Computed values

compound, space group, system, theory, remark, result
wurtzite aluminum nitride, -, "aluminum–nitrogen divacancy (VAl–VN), in its lowest form at each charge", hybrid DFT (HSE06), not checked against measurements, "trace of the relaxation volume tensor for q = -1, EF at the VBM 4.5 Å3; defect relaxation volume in charge state -1 at EF = E_CBM -2.5 Å3; strain derivative of the defect formation energy, dE_f/dε, for biaxial tension in the (001) plane, q = -1, EF at the VBM -230 meV/%; minimum ∂E_form/∂ε over orientations, uniaxial tension along [100] with lateral relaxation, charge state -1, Fermi level at Ev -83 meV/%; formation energy change per unit tensile strain under [100] uniaxial stress, highest value over orientations, q = -1, EF at the valence band maximum -80 meV/%"
c-indium oxide, -, "interstitial copper (Cuᵢ), in the lowest form on its migration path", DFT (PBEsol), a rival form or path lies close; not checked against measurements, "trace of the relaxation volume tensor for q = +2, EF at the VBM 8.8 Å3; defect relaxation volume in charge state +2 at EF = E_CBM 19.5 Å3"
hafnium oxide (HfO₂), No. 29, "titanium–vacancy complex (TiHf–VO), in its lowest form at each charge", hybrid DFT (HSE06), not checked against measurements, "trace of the relaxation volume tensor for q = -1, EF at the VBM -2.4 Å3; defect relaxation volume in charge state -1 at EF = E_CBM -3.8 Å3"
monoclinic gallium oxide, -, "substitutional selenium on the oxygen site (SeO), in its lowest form at each charge", DD-r²SCAN, not checked against measurements, "defect relaxation volume for q = 0 15.1 Å3; slope of the defect formation energy versus biaxial strain in the (001) plane (tensile positive) for charge state 0 -177 meV/%; formation energy change per unit tensile strain under [100] uniaxial stress, defect charge 0 -20 meV/%"
HZO (HfZrO₄), No. 7, "nitrogen–vacancy complex (NO–VO), an ordered alloy, in its lowest form at each charge", DD-r²SCAN, not checked against measurements, "trace of the relaxation volume tensor for q = +1, EF at the VBM 1.7 Å3; defect relaxation volume in charge state +1 at EF = E_CBM 3.8 Å3; strain derivative of the defect formation energy, dE_f/dε, for biaxial tension in the (001) plane, q = +1, EF at the VBM 33 meV/%; dE^f/dε under [100] uniaxial tension, charge state +1, EF = EV 10 meV/%"
diamond cubic silicon, No. 227, "substitutional tantalum (TaSi), in its lowest form at each charge", DFT (r2SCAN), -, "defect relaxation volume for q = 0 9.9 Å3; (dE_f/dε_∥)_min over orientations, (001) biaxial strain, tension positive, q = 0 -94 meV/%; max. slope of formation energy vs. (001) biaxial tensile strain across orientational variants of the defect, charge 0 -40 meV/%; lowest slope of formation energy vs. tensile strain among defect orientations, uniaxial stress along [110], charge 0 -44 meV/%; strain sensitivity of the defect formation energy under [110] uniaxial tensile stress, signed maximum over orientations (q = 0) -19 meV/%"
carbon (C), No. 227, "interstitial germanium (Geᵢ), in the lowest form on its migration path", DFT (r2SCAN), this method missed its lab check, defect relaxation volume for q = 0 21.6 Å3
ruthenium (Ru), No. 225, Ru-site Re at the (111) ISF, r²SCAN (VASP), -, relaxation volume far from the fault 1.4 Å3
zirconium trialuminide (Al₃Zr), No. 139, "Ni substituting for Zr in an off-center position, D023 structure", DFT (r2SCAN), -, "defect relaxation volume (200-site supercell) -7.6 Å3; minimum interatomic distance between the defect atom and Al 2.51 Å; displacement of the Ni defect atom from its site center 0.75 Å; Q_Bader(Ni), defect atom -1.88 e"
periclase (magnesium oxide), -, "substitutional lead on the magnesium site (PbMg), in its lowest form at each charge", DFT (r2SCAN), not checked against measurements, "defect relaxation volume for q = 0 20.4 Å3; slope of the defect formation energy versus biaxial strain in the (001) plane (tensile positive) for charge state 0 -294 meV/%; formation energy change per unit tensile strain under [110] uniaxial stress, defect charge 0 -140 meV/%"
C54-titanium disilicide, -, "indium–vacancy complex (InTi–VTi), in the lowest form on its migration path", RPBE, a rival form or path lies close; not checked against measurements, trace of the relaxation volume tensor 8.0 Å3
β-silicon carbide, -, "substitutional copper on the silicon site (CuSi), in its lowest form at each charge", DFT (r2SCAN), the spin is unsure; not checked against measurements, "trace of the relaxation volume tensor for q = +1, EF at the VBM 2.7 Å3; defect relaxation volume in charge state +1 at EF = E_CBM 2.2 Å3; strain derivative of the defect formation energy, dE_f/dε, for biaxial tension in the (001) plane, q = +1, EF at the VBM -51 meV/%; minimum ∂E_form/∂ε over orientations, uniaxial tension along [110] with lateral relaxation, charge state +1, Fermi level at Ev -49 meV/%; formation energy change per unit tensile strain under [110] uniaxial stress, highest value over orientations, q = +1, EF at the valence band maximum -5 meV/%"
monoclinic zirconia, No. 14, "interstitial oxygen (Oᵢ), in its lowest form at each charge", DD-r²SCAN, not checked against measurements, "trace of the relaxation volume tensor for q = -2, EF at the VBM 3.2 Å3; defect relaxation volume in charge state -2 at EF = E_CBM 2.6 Å3; strain derivative of the defect formation energy, dE_f/dε, for biaxial tension in the (001) plane, q = -2, EF at the VBM 28 meV/%; dE^f/dε under [100] uniaxial tension, charge state -2, EF = EV -13 meV/%"
AuAl, P21/m, "Au on Al's site, site of multiplicity 2 and symmetry m, lowest such form found, cell with β = 92°", DFT (r2SCAN), -, defect relaxation volume (96-site supercell) 3.2 Å3; Bader charge of the Au antisite atom -0.49 e
α-titanium, No. 194, substitutional silicon (SiTi), DFT (r2SCAN), the same calculation in PBEsol missed its lab check, "trace of the relaxation volume tensor -7.2 Å3; rate of change of formation energy with (001) in-plane biaxial tensile strain 65 meV/%; ∂E_form/∂ε for [100] uniaxial loading with free lateral relaxation, tensile strain positive 20 meV/%"
cubic yttrium oxide, No. 206, "interstitial chlorine (Clᵢ), in the lowest form on its migration path", DFT (PBEsol), a rival form or path lies close; not checked against measurements, "trace of the relaxation volume tensor for q = -1, EF at the VBM 17.4 Å3; defect relaxation volume in charge state -1 at EF = E_CBM 13.3 Å3"